formula  space group  case  method  result
Bi2MnHfS6  Pbcn  -  r2SCAN+rVV10  formation energy -0.95 eV/atom
BaSi(PO4)2  C2/m  -  r2SCAN+rVV10  density 4.00 g/cm³; energy above competing phases -31 meV/atom; cohesive energy 5.96 eV/atom
Mn3Ir4Ge  R-3m  (10-11) facet  DFT-r2SCAN  surface energy 1.67 J/m2
BiCu3SnS4  P1  -  r2SCAN+rVV10  volume 21.1 Å³/atom